{"compound": "Ba₂Ca₂Hf₃O₁₂Ti", "space_group": "No. 81", "method": "PBE+U", "remark": "doubtful: it includes the strain energy of another functional's geometry", "ΔH_mix relative to BaCaTi₂O₆ (I4̄2m) and BaCaHf₂O₆ (I4̄2m) [meV atom⁻¹]": 4.301}